Calculated properties

| compound | symmetry | functional | E$_{f}$ [eV/atom] |
|---|---|---|---|
| Li$_{2}$CuPO$_{4}$ | P3$_{2}$21, no. 154 | HSE06 hybrid DFT | -2.06 |
| Sr$_{6}$Zr$_{2}$SnO$_{10}$S$_{2}$ | P$\bar{1}$, no. 2 | r2SCAN meta-GGA | -3.04 |
| Ti$_{2}$Si$_{3}$As | Cmcm, no. 63 | r2SCAN meta-GGA | -0.61 |
| Y$_{6}$Ta$_{5}$C$_{11}$ | R$\bar{3}$m, no. 166 | r2SCAN meta-GGA | -0.57 |
| CaIrSi | P213 | r2SCAN meta-GGA | -0.80 |
| MgPt$_{2}$O$_{4}$(OH)F | P6$_{3}$/m, no. 176 | r2SCAN meta-GGA | -1.38 |
| Rb2LiAlF6 | Fm-3m | r2SCAN meta-GGA | -3.45 |
| monoclinic CaFeO$_{3}$ | - | HSE06 hybrid DFT | -2.06 |
| ordered Sc$_{0.25}$Al$_{0.75}$N | P3m1, no. 156 | HSE06 hybrid DFT | -1.52 |
| ZrFe$_{2}$Si$_{2}$ | I4/mmm, no. 139 | r2SCAN meta-GGA | -0.56 |
| In$_{23}$MoAs$_{8}$Te$_{24}$ | Cm, no. 8 | r2SCAN+rVV10 | -0.34 |
| SrCa8N6 | C2/m | r2SCAN meta-GGA | -0.89 |